wurtzite gallium nitride in P63mc, Be_Ga-B_Ga complex, charge 0, Cs symmetry, local vibrational mode: the 8th highest of 11, in a phonon gap | DFT (r2SCAN) (remark: its lab check passed, but had no case like this) | harmonic wavenumber: 451 cm-1 | harmonic wavenumber (¹⁰B in place of ¹¹B at the defect's B): 452 cm-1
AlN(10-10) fully covered with Al–NH2 and N–H groups (one adsorbate per top-layer Al or N), band of the Al-N stretch of NH2 bonded to Al (mixed with the rock of NH2 bonded to Al; motion of the slab's own bonds; 4 modes per cell) at the reacting site before the step N-H* + Hf(NEtMe)4 → N-Hf(NEtMe)3* + HNEtMe, 0.9 nm² per periodic cell | DFT-PBEsol | harmonic wavenumber (intensity-weighted mean): 714 cm-1
(101)-oriented alpha-cristobalite SiO2 with 4.9 Q3 Si-OH surface sites per nm², band of the Mo-O stretch of O bonded to Mo and Si (mixed with the Si-O stretch of O bonded to Mo and Si; one mode per cell) at the reacting site before the step O-MoCl4* + AlMe3 → O-MoMeCl3* + AlMe2Cl (earlier: MoCl5 binds at O-H and loses Cl as HCl), 1.6 nm² per periodic cell | rev-vdW-DF2 (remark: such values missed their lab check in r2SCAN+rVV10) | harmonic wavenumber: 921 cm-1
uncovered (0001) face of ruthenium, band of the skeletal bend at N bonded to two C and two Ru (mixed with the rock of CH3 bonded to N; symmetric Ru-N stretch of N bonded to two C and two Ru; the highest in wavenumber of 3 such; one mode per cell) at the reacting site before the step NMe2* → NMe* + CH3* (earlier: NMe2 is adsorbed alone), 1.0 nm² per periodic cell | DFT-PBEsol (remark: such values missed their lab check in r2SCAN+rVV10) | harmonic wavenumber: 500 cm-1
sphalerite (zinc sulfide), H_i-v_Zn complex, charge -1, C3v symmetry, local vibrational mode: the highest of 3, mainly a stretch of S-H | DFT (r2SCAN) | harmonic wavenumber: 2500 cm-1 | harmonic wavenumber (64-site cell, one k-point): 2507 cm-1 | harmonic wavenumber (D in place of the defect's H): 1796 cm-1 | harmonic wavenumber (³⁴S in place of ³²S at an S 1.36 Å from the defect's H): 2498 cm-1
uncovered (111) face of iridium, band of the umbrella of CH3 bonded to C (2 modes per cell) at the reacting site before the step ZnEt* → Zn* + Et* (earlier: ZnEt2 dissociates at its bond to Et), 1.0 nm² per periodic cell | rev-vdW-DF2 (remark: such values missed their lab check in r2SCAN+rVV10) | harmonic wavenumber (intensity-weighted mean): 1355 cm-1
uncovered (110) face of copper, band of the antisymmetric Cu-N stretch of N bonded to two C and two Cu (mixed with the skeletal bend at N bonded to two C and two Cu; one mode per cell) at the reacting site after the step SiMe3(NMe2) → SiMe3* + NMe2*, 1.1 nm² per periodic cell | rev-vdW-DF2 (remark: such values missed their lab check in r2SCAN+rVV10; the product may have lower forms) | harmonic wavenumber: 378 cm-1
β-Si3N4(0001) with 6.0 NH2/nm² and 6.0 NH/nm², band of the umbrella of CH3 bonded to N (4 modes per cell) at the reacting site before the step N-Hf(NH2)(NMe2)2* + NH3 → N-Hf(NH2)2(NMe2)* + HNMe2 (earlier: Hf(NMe2)4 binds at N-H and loses NMe2 as HNMe2, then NH3 replaces the grafted group's NMe2 with NH2, releasing HNMe2), 1.5 nm² per periodic cell | rev-vdW-DF2 (remark: such values missed their lab check in r2SCAN+rVV10) | harmonic wavenumber (intensity-weighted mean): 1398 cm-1
clean Si(001)-(2×1) surface, band of the rock of SnH2 bonded to Ge (mixed with the torsion of SnH2 bonded to Ge; one mode per cell) at the reacting site after the step SnH4(g) → SnH3* + H* (at neighbouring atoms of two dimers in one row (bare Si and bare Ge)), 2.4 nm² per periodic cell | r2SCAN+rVV10 (remark: the product may have lower forms) | harmonic wavenumber: 389 cm-1 | harmonic wavenumber with D in place of H: 278 cm-1
amorphous InGaZnO4 surface model (OH coverage = 6.9 nm⁻²), band of the Ga-O stretch of O bonded to Ga and Si (mixed with the antisymmetric Si-Cl stretch of Cl bonded to Si; one mode per cell) at the reacting site before the step O-Si(SiCl3)Cl2* + H2O → O-Si(SiCl3)Cl(OH)* + HCl (earlier: Si2Cl6 binds at O-H and loses Cl as HCl; SiCl3 = trichlorosilyl), 1.2 nm² per periodic cell | r2SCAN+rVV10 (remark: such values missed their lab check in r2SCAN+rVV10; one small patch, and a learned potential made the glass) | harmonic wavenumber: 577 cm-1 | harmonic wavenumber with D in place of H: 575 cm-1
cubic yttrium oxide in Ia-3, Si_Y-Ge_Y complex, charge -2, C1 symmetry, local vibrational mode: the 2nd highest of 3, mainly a stretch of O-Si | DFT (r2SCAN) (remark: its lab check passed, but had no case like this) | harmonic wavenumber: 768 cm-1 | harmonic wavenumber (³⁰Si in place of ²⁸Si at the defect's Si): 759 cm-1 | harmonic wavenumber (¹⁸O in place of ¹⁶O at an O 1.69 Å from the defect's Si): 748 cm-1
aminated monoclinic HfO2(001) with 3.8 bridging NH2 and 3.8 bridging OH per nm², loss peak (mostly the scissor of NH2 bonded to two Hf) in the infrared difference spectrum (after less before, reacting groups only, field normal to the surface, 20 cm-1 line width) of the step N-H* + SiMe3(NMe2) → N-SiMe3* + HNMe2, 1.1 nm² per periodic cell | r2SCAN+rVV10 (remark: such values missed their lab check in r2SCAN+rVV10; the product may have lower forms) | harmonic wavenumber: 1558 cm-1
uncovered (111) face of rhodium, band of the Mo-Cl stretch of Cl bonded to Mo (one mode per cell) at the reacting site before the step MoO2Cl* → MoO2* + Cl* (earlier: MoO2Cl2 dissociates at its bond to Cl), 1.0 nm² per periodic cell | DFT-PBEsol (remark: such values missed their lab check in r2SCAN+rVV10) | harmonic wavenumber: 413 cm-1
bare Mo(110), band of the umbrella of CH3 bonded to Mo and Si (mixed with the antisymmetric deformation of CH3 bonded to Mo and Si; 3 modes per cell) at the reacting site after the step SiHMe3 → SiMe3* + H*, 1.1 nm² cell | r2SCAN+rVV10 (remark: such values missed their lab check in r2SCAN+rVV10; the product may have lower forms) | harmonic wavenumber (intensity-weighted mean): 1335 cm-1 | harmonic wavenumber with D in place of H: 986 cm-1
Cu2O (cuprous oxide) in Pn-3m, H_i-Na_Cu complex, charge +1, C1 symmetry, local vibrational mode: the 5th highest of 6, mostly of atoms other than the defect's H, in a phonon gap | DFT (r2SCAN) (remark: its lab check passed, but had no case like this; the structure may be metastable in r2SCAN) | harmonic wavenumber: 420 cm-1 | harmonic wavenumber (D in place of the defect's H): 403 cm-1 | harmonic wavenumber (¹⁸O in place of ¹⁶O at an O 0.98 Å from the defect's H): 404 cm-1
cubic gallium arsenide, v_As-N_As complex, charge +1, C1 symmetry, local vibrational mode: the 3rd highest of 3 | RPBE at r2SCAN's lattice (remark: the cell may be too small) | harmonic wavenumber (64-site cell, one k-point): 396 cm-1
uncovered (110) face of tungsten, band of the in-plane vibration of H bonded to three W (the lower in wavenumber of 2 such; one mode per cell) at the reacting site after the step EtSH → SEt* + H* (EtSH dissociates at a bond to H), 1.1 nm² per periodic cell | rev-vdW-DF2 (remark: such values missed their lab check in r2SCAN+rVV10; the product may have lower forms) | harmonic wavenumber: 689 cm-1
zinc-blende AlAs in F-43m, C on As's site next to O on As's site, charge 0, Cs symmetry, local vibrational mode: the 4th highest of 12 found about its light atoms | DFT (r2SCAN) (remark: further local modes may be missing) | harmonic wavenumber: 463 cm-1 | harmonic wavenumber (¹⁸O in place of ¹⁶O at the defect's O): 444 cm-1
amorphous Al2O3 surface model (OH coverage = 7.2 nm⁻²), band of the Al-O stretch of OH bonded to Al (one mode per cell) at the reacting site after the step O-H* + HfCl4 → O-HfCl3* + HCl, 1.1 nm² per periodic cell | rev-vdW-DF2 (remark: such values missed their lab check in r2SCAN+rVV10; one small patch, and a learned potential made the glass; other bonds also changed, which the equation doesn't show; the product may have lower forms) | harmonic wavenumber: 859 cm-1
ZB indium phosphide, P_In-N_P complex, charge 0, C3v symmetry, local vibrational mode: the 2nd highest of 7 found about its light atoms, 2-fold degenerate | RPBE at r2SCAN's lattice (remark: further local modes may be missing) | harmonic wavenumber (64-site cell, one k-point): 374 cm-1
germanium-I, Sb_Ge-P_Ge complex, at the measured lattice, charge 0, C3v symmetry, local vibrational mode: the only one, 2-fold degenerate | RPBE | harmonic wavenumber (64-site cell, one k-point): 375 cm-1